Computed values

| compound | symmetry | theory | result | lab value |
|---|---|---|---|---|
| O2H4I3Cl | Pm | r2SCAN+D4 | density 3.16 g/cm3; E_compound − E_competing phases 75 meV atom⁻¹ | - |
| tetragonal Tl2SnTe5 | I4/mcm | r2SCAN+rVV10 | density 7.24 g/cm3; E_compound − E_competing phases -1 meV atom⁻¹; E_coh 2.82 eV/atom | density = 7.4 g/cm³ (tetragonal, X-ray density) |
| tetragonal Mg3Ir5B2 | P4/mbm | DFT-PBE | density 13.01 g/cm3; E_compound − E_competing phases -20 meV atom⁻¹; E_coh 5.79 eV/atom; density of states at the Fermi energy 0.37 per eV per atom | - |
| monoclinic CsNp2Se6 | C2/m | r2SCAN+rVV10 | density 6.46 g/cm3; E_compound − E_competing phases -29 meV atom⁻¹; E_coh 4.38 eV/atom; density of states at the Fermi energy 0.35 per eV per atom | - |
| hexagonal PbHgF6 | P-6 | DFT (r2SCAN) | density 8.05 g/cm3; E_coh 2.94 eV/atom | - |
| tetragonal Ag2S | P4212 | r2SCAN+D4 | density 6.55 g/cm3; E_compound − E_competing phases 28 meV atom⁻¹ | Ag2S (β, acanthite, P21/c): density = 7.326 g/cm³ |
| ε-FeO(OH) | - | r2SCAN+rVV10 | density 4.53 g/cm3; E_compound − E_competing phases 5 meV atom⁻¹; E_coh 4.72 eV/atom | FeO(OH) (goethite (α), Pnma): density = 4.3 g/cm³ (natural mineral) |
| orthorhombic C2N2S | Cmcm | r2SCAN+D4 | density 1.47 g/cm3; E_compound − E_competing phases 666 meV atom⁻¹ | - |
| trigonal Pt2RhSe6 | P-31m | DFT (r2SCAN) | density 8.58 g/cm3; E_compound − E_competing phases 13 meV atom⁻¹; E_coh 4.02 eV/atom; density of states at the Fermi energy 0.24 per eV per atom | - |
| trigonal VPS3 | P-31m | r2SCAN+rVV10 | density 3.06 g/cm3; E_compound − E_competing phases -39 meV atom⁻¹; E_coh 4.33 eV/atom | - |
| tetragonal YSc2Si2 | P42/mnm | DFT (r2SCAN) | density 3.73 g/cm3; E_compound − E_competing phases 60 meV atom⁻¹; E_coh 5.08 eV/atom; density of states at the Fermi energy 0.64 per eV per atom | - |
| orthorhombic LiTiCl3 | C222 | r2SCAN+U+rVV10 | density 2.59 g/cm3; E_compound − E_competing phases 28 meV atom⁻¹ | - |
| cubic CrRh6ZnC | F-43m | DFT-PBE | density 10.37 g/cm3; E_compound − E_competing phases 54 meV atom⁻¹; E_coh 5.36 eV/atom; density of states at the Fermi energy 0.83 per eV per atom | - |
| tetragonal Sr7Co2O11 | I4/mmm | DFT (r2SCAN) | density 5.33 g/cm3; E_compound − E_competing phases 35 meV atom⁻¹; E_coh 5.13 eV/atom; density of states at the Fermi energy 0.32 per eV per atom | - |
| hexagonal NaLaS2 | P63mc | r2SCAN+rVV10 | density 3.67 g/cm3; E_compound − E_competing phases 44 meV atom⁻¹; E_coh 4.97 eV/atom | - |
| monoclinic Tl3GaCl6 | P21/c | DFT-PBE | density 4.80 g/cm3; E_compound − E_competing phases 57 meV atom⁻¹; E_coh 2.81 eV/atom | - |